First-principles data

| formula | symmetry | system | theory | remark | result |
|---|---|---|---|---|---|
| HfZnGa | P63/mmc | - | LDA | - | DOS near E_F (about ±0.2 eV) 0.363 states/eV per atom |
| YZn4Ga | Cmmm | - | rMS-RPBEl | - | V/N 17.2 Å³/atom |
| Lu6Se5 | C2/m | - | r2SCAN | - | formation energy -1.60 eV atom⁻¹ |
| WRh2 | I4/mmm | - | HSE06 | - | C13 195.7 GPa; C33 486.3 GPa; C44 169.8 GPa; VRH Poisson's ratio 0.289; aggregate compressional wave velocity V_P 5.690 km/s; transverse elastic wave velocity in the polycrystal 3.101 km/s |
| BaGa2Se4 | Cccm | +2.25% biaxial strain in the (010) plane, other dimensions held | HSE06 | - | calculated E_gap 2.86 eV |
| Ti3PtSi4 | Pm | - | WC | - | calculated E_gap 0.00 eV |
| MoRu4Al3 | P4/mmm | - | AM05 | - | V/N 13.5 Å³/atom |
| CoRu2Ni3Si6 | P4mm | - | r2SCAN | doubtful: the result may have an error that comes from the set-up or the analysis | first-shell ⟨d⟩ at the Ru site 2.549 angstrom |